Sc5Ni4Cd (P4/mmm, #123); r2SCAN meta-GGA; modulus of elasticity in shear: 43 GPa; E: 113 GPa
NbMoBe4C4 (P63/mmc); r2SCAN meta-GGA; modulus of elasticity in shear: 237 GPa; E: 547 GPa
CsCl-type GdCd (Pm-3m); r2SCAN meta-GGA; modulus of elasticity in shear: 25 GPa; E: 66 GPa
ZnSi2O2N2 (R-3m, #166); r²SCAN+rVV10; modulus of elasticity in shear: 81 GPa; E: 197 GPa
MoCo2ZnAl4 (I4/mmm, #139); r2SCAN meta-GGA; modulus of elasticity in shear: 118.7 GPa; E: 288 GPa
ScTiCu2 (Fm-3m, #225); r2SCAN meta-GGA; modulus of elasticity in shear: 38 GPa; E: 103 GPa
AuBe5 (F-43m); DFT (PBE); modulus of elasticity in shear: 120 GPa; E: 279 GPa
Ni2PtZn5 (I4/mmm); r2SCAN meta-GGA; modulus of elasticity in shear: 57 GPa; E: 153 GPa
RbCaH3 (Pm-3m); r2SCAN meta-GGA; modulus of elasticity in shear: 20.7 GPa; E: 49 GPa
L12 GdAl3; r2SCAN meta-GGA; modulus of elasticity in shear: 71.1 GPa; E: 165 GPa
cotunnite-type ZrO2 (Pnma); r2SCAN meta-GGA; modulus of elasticity in shear: 99 GPa; E: 260 GPa [experiment: ZrO2 (monoclinic, P21/c): shear modulus 97 GPa (polycrystal, extrapolated to zero porosity); ZrO2 (phase not stated): Young's modulus 200 GPa]
EuCdSi (P-62m, #189); r2SCAN meta-GGA; modulus of elasticity in shear: 37.9 GPa; E: 93 GPa
LaPO (P2_1/m, #11); r2SCAN meta-GGA; modulus of elasticity in shear: 34 GPa; E: 89 GPa
Sc2HfTe3 (R-3, #148); r2SCAN meta-GGA; modulus of elasticity in shear: 29.8 GPa; E: 78 GPa
CePt2B (P6222); r2SCAN meta-GGA; modulus of elasticity in shear: 36 GPa; E: 101 GPa
rutile TiO2; r2SCAN meta-GGA; modulus of elasticity in shear: 119.6 GPa; E: 307 GPa [experiment: shear modulus 111 GPa (rutile), Young's modulus 282 GPa (rutile, polycrystal, 298 K)]